First-principles data

PBEsol ΔSCF on r2SCAN+rVV10 geometries run on pristine CoSi2(111) terminated by a complete Si–Co–Si triple layer, C atom (in C3H10AlN; bonded to 3 H and N; one of 3 alike) of reacted AlH3(NMe3) (split into C3H11AlN (on Co and Si) and H (on Co)), at a coverage of 0.91/nm² (remark: not checked against measurements; other products may be lower; the hole is probably overscreened in this small cell) finished: core-level C 1s binding-energy shift (relative to C bonded to 3 H and N in gaseous AlH3(NMe3), after adding the adsorbate-free surface's work function) = -0.16 eV
r2SCAN ΔSCF on r2SCAN+rVV10 geometries run on Mo(110), with half a layer of O in threefold hollows (2×1), C atom (bonded to 3 H and Al, and to Mo of the surface) of intact adsorbed AlMe3, coverage 0.89 per nm² (remark: not checked against measurements; at best metastable, as a reacted form is lower) finished: core-level C 1s binding-energy shift (relative to C bonded to 3 H and Al in gaseous AlMe3, after adding the adsorbate-free surface's work function) = -1.01 eV, initial-state part of the C 1s shift (relative to C bonded to 3 H and Al in gaseous AlMe3, after adding the adsorbate-free surface's work function) = 1.93 eV, final-state (screening) part of the C 1s shift (relative to C bonded to 3 H and Al in gaseous AlMe3, after adding the adsorbate-free surface's work function) = -2.94 eV
PBEsol ΔSCF on r2SCAN+rVV10 geometries run on hydroxylated α-cristobalite SiO2(101) (single silanols, 4.9 OH/nm²), C atom (in C6H14O3V; bonded to 3 H and C; one of 4 alike) of the adsorbed product of the step O-H* + VO(OiPr)3 → O-VO(OiPr)2* + iPrOH, at a coverage of 0.61/nm² (remark: not checked against measurements; the product may have lower forms) finished: core-level C 1s binding-energy shift (relative to C bonded to 3 H and C in gaseous VO(OiPr)3) = 0.18 eV
PBEsol ΔSCF on r2SCAN+rVV10 geometries run on Ru(0001)-p(2×2)-O (θ = 1/4, hcp sites), C atom (bonded to H, 2 C and Hf; one of 10 alike) of intact adsorbed HfCp2Me2, at a coverage of 0.99/nm² (remark: not checked against measurements; at best metastable, as a reacted form is lower; the hole is probably overscreened in this small cell) finished: core-level C 1s binding-energy shift (relative to C bonded to H, 2 C and Hf in gaseous HfCp2Me2, after adding the adsorbate-free surface's work function) = 0.32 eV
r2SCAN ΔSCF on HSE06 geometries run on SiO2 on the polar faces of 4H-SiC (model 2), C atom (bonded to 4 Si at 1.88 to 1.90 Å; 6.4 Å into the 4H-SiC from the interface at the Si face (0001) of 4H-SiC) in a stack (remark: atoms' shifts narrowly missed their lab check; one small model of the interface) finished: core-level C 1s binding-energy shift (relative to the mean line inside the 4H-SiC) = -0.01 eV
HSE06 ΔSCF on r2SCAN+rVV10 geometries run on F/a-Al2O3 at 7.2 F atoms nm⁻², C atom (bonded to O and 2 C; one of 2 alike) of intact adsorbed acetylacetone (enol), at a coverage of 0.90/nm² (remark: not checked against measurements; one small patch, and a learned potential made the glass; the surface is metastable, as it has a lower form; less sure, as electrons probably drifted into a level that the hole pulls down) finished: core-level C 1s binding-energy shift (relative to C bonded to O and 2 C in gaseous Hacac, 1.25, 1.43 and 1.50 Å from its heavy neighbours) = 1.10 eV
RPBE ΔSCF on r2SCAN+rVV10 geometries run on (2×2) phase of fcc-site O on Ir(111) at 1/4 ML coverage, C atom (bonded to 3 H and C; one of 2 alike) of intact adsorbed acetylacetone (enol), at a coverage of 0.98/nm² (remark: not checked against measurements; a bond of the surface opens) finished: core-level C 1s binding-energy shift (relative to C bonded to 3 H and C in gaseous Hacac, 1.49 Å from its heavy neighbour, after adding the adsorbate-free surface's work function) = -1.40 eV
PBEsol ΔSCF on r2SCAN+rVV10 geometries run on (2×1)-reconstructed Si(100) surface with each dimer atom capped by one H, C atom (in C4H9O; bonded to 3 H and C) of reacted butanal (turned into C4H9O (with H from the slab, on Si)), at a coverage of 0.85/nm² (remark: not checked against measurements; other products may be lower) finished: core-level C 1s binding-energy shift (relative to C bonded to 3 H and C in gaseous butanal) = -1.36 eV